First-principles data

Calculations on an atomically thin sheet of trigonal Ga2Mn2Se5 [#164] (1 layer) with DFT (LDA) (remark: not the ground state) yield an electronic density of states near the Fermi level (within about 0.2 eV) of 0.284 states/eV per atom and a max. atomic spin moment m_s of 4.077 Bohr magnetons. Calculations on orthorhombic Cu5Co2 (100) [#71] (6.1 Å film) with DFT-r2SCAN yield a max. atomic spin moment m_s of 2.038 Bohr magnetons.